Computed values

Crystal	Case	Method	Remark	log10 equilibrium constant (25 °C)
[TaO(OH)3(H2O)2](aq) + H2NSO3⁻(aq) + H⁺(aq) ⇌ [Ta(H2NSO3)(OH)4(H2O)](aq) + H2O	ligand, in any protonation state: sulfamate	PBE0-D3(BJ)/SMD//B3LYP-D4 with no outer waters and a literature proton hydration energy	not checked against measurements, and ωB97M-V/SMD's mean absolute error on binding constants is 8.1 log units	5.2
the aqueous equilibrium [VO(OH)3] + Cl⁻ + H2O + H⁺ ⇌ [VO2Cl(H2O)3]	-	r2SCAN-D4/SMD//B3LYP-D4 with no outer waters and a literature proton hydration energy	not checked against measurements, and ωB97M-V/SMD's mean absolute error on binding constants is 8.1 log units	-0.3
[TaO(OH)3(H2O)2](aq) + NO3⁻(aq) + H⁺(aq) ⇌ [Ta(NO3)(OH)4(H2O)](aq) + H2O	ligand, in any protonation state: nitrate	DLPNO-CCSD(T)/CBS//B3LYP-D4 plus ωB97M-V/SMD solvation with no outer waters and a literature proton hydration energy	not checked against measurements, and ωB97M-V/SMD's mean absolute error on binding constants is 8.1 log units	0.2
binding of C2H2O4 to [WO(C2O4)(OH)2(H2O)] in water to give [WO2(C2HO4)(C2H2O4)(OH)(H2O)]	ligand, in any protonation state: oxalate	r2SCAN-D4/SMD//B3LYP-D4 with 12 explicit outer waters	not checked against measurements, and ωB97M-V/SMD's mean absolute error on binding constants is 1.8 log units; a species often fell apart among outer waters; a species may have a lower form	-11.3